Computed values

Ta2WVSe8 (space group #156), constrained to the Ta2WVS8 lattice by HSE06 -> calculated VBM–CBM gap 0.00 eV